* Ni4YB (P6/mmm), r2SCAN structure: r²SCAN + SOC + Boltzmann transport with a constant mean free path (remark: the same calculation in r2SCAN missed its lab check; so anisotropic that a polycrystal's value can lie far from the mean) single-band carrier concentration at 295 K from the absolute value of the mean RH 15.4 ×10²² cm⁻³, Hall mobility per nm of mean free path at 295 K 0.255 cm²/Vs
* WAlB (Cmcm), r2SCAN structure, axes c < a < b: r²SCAN + SOC + Boltzmann transport with a constant mean free path (remark: the same calculation in r2SCAN missed its lab check; so anisotropic that a polycrystal's value can lie far from the mean) single-band carrier concentration at 295 K from the absolute value of the mean RH 0.533 ×10²² cm⁻³, Hall mobility per nm of mean free path at 295 K 4.56 cm²/Vs
* Bi2Pt3Se2 (I2_13), r2SCAN structure: LAK + Boltzmann transport with a constant mean free path (remark: the same calculation in r2SCAN missed its lab check) single-band carrier concentration at 295 K from the absolute value of the mean RH 3.38 ×10²² cm⁻³, Hall mobility per nm of mean free path at 295 K 0.565 cm²/Vs
* r-Al2Ti, r2SCAN structure: LAK + Boltzmann transport with a constant mean free path (remark: the same calculation in r2SCAN missed its lab check; so anisotropic that a polycrystal's value can lie far from the mean) single-band carrier concentration at 295 K from the absolute value of the mean RH 4.12 ×10²² cm⁻³, Hall mobility per nm of mean free path at 295 K 0.729 cm²/Vs
* C49 TiSi2 (Cmcm), r2SCAN structure, axes a < c < b: LAK + Boltzmann transport with a constant mean free path (remark: the same calculation in r2SCAN missed its lab check; so anisotropic that a polycrystal's value can lie far from the mean) single-band carrier concentration at 295 K from the absolute value of the mean RH 1.88 ×10²² cm⁻³, Hall mobility per nm of mean free path at 295 K 1.47 cm²/Vs
* Al2Zn2La (I4/mmm), r2SCAN structure: LAK + Boltzmann transport with a constant mean free path (remark: the same calculation in r2SCAN missed its lab check) single-band carrier concentration at 295 K from the absolute value of the mean RH 1.10 ×10²² cm⁻³, Hall mobility per nm of mean free path at 295 K 3.28 cm²/Vs
* ScRh6P4 (P-6), r2SCAN structure: LAK + Boltzmann transport with a constant mean free path (remark: the same calculation in r2SCAN missed its lab check; so anisotropic that a polycrystal's value can lie far from the mean) single-band carrier concentration at 295 K from the absolute value of the mean RH 2.80 ×10²² cm⁻³, Hall mobility per nm of mean free path at 295 K 0.694 cm²/Vs
* Ti6Si2B (P-62m), r2SCAN structure: PBEsol + Boltzmann transport with a constant mean free path (remark: the same calculation in r2SCAN missed its lab check; so anisotropic that a polycrystal's value can lie far from the mean) single-band carrier concentration at 295 K from the absolute value of the mean RH 1.48 ×10²² cm⁻³